First-principles data

Formula, Space group, Case, Functional, Remark, Result
Al1 Os1, #221, "vacancy-assisted palladium migration, on Os's site, paired with a vacancy of Os", r2SCAN, -, Bader charge on Pd in the most stable configuration -1.51 e; magnetic moment of Pd in the lowest-energy state 0 μB; relaxation volume Ω_rel of the lowest-energy state -0.6 Å³; closest Pd-Al contact in the lowest-energy structure 2.63 Å; closest Pd-Os contact in the lowest-energy structure 2.97 Å
interstitial Pd in amorphous Ta4N, -, "relaxed from the largest voids, mean over sites", r2SCAN, a learned potential made the glass, Bader charge of Pd at its equilibrium site -1.38 e; atomic volume of Pd at its relaxed site from Bader analysis 19.0 Å³; Pd magnetic moment at the energy minimum 0 μB; d_NN of Pd at its relaxed site 2.51 Å
Si2 W1, #139, "vacancy-assisted palladium migration, on W's site, paired with a vacancy of W", r2SCAN, -, Bader atomic charge of palladium in the transition-state configuration -0.79 e; transition-state palladium magnetic moment 0 μB; relaxation volume at the saddle point 11.1 Å³; shortest Pd-Si interatomic distance at the saddle point 2.42 Å; shortest Pd-W interatomic distance at the saddle point 2.92 Å
ZrC, Fm-3m, "Pd migration by the vacancy mechanism, on Zr's site, paired with a vacancy of Zr", r2SCAN, -, Bader atomic charge of palladium in the transition-state configuration -0.20 e; transition-state palladium magnetic moment 0 μB; relaxation volume at the saddle point 1.6 Å³; shortest Pd-C interatomic distance at the saddle point 2.30 Å
Mo1 N1, #62, "Pd_i diffusion, axes b < c < a", r2SCAN, -, Bader atomic charge of palladium in the transition-state configuration 0.01 e; transition-state palladium magnetic moment 0 μB; relaxation volume at the saddle point 24.1 Å³; shortest Pd-N interatomic distance at the saddle point 1.86 Å; shortest Pd-Mo interatomic distance at the saddle point 2.23 Å
C1 W1, #187, Pd_i diffusion, r2SCAN, -, Bader atomic charge of palladium in the transition-state configuration -0.49 e; transition-state palladium magnetic moment 0 μB; relaxation volume at the saddle point 19.9 Å³; shortest Pd-C interatomic distance at the saddle point 2.07 Å; shortest Pd-W interatomic distance at the saddle point 2.33 Å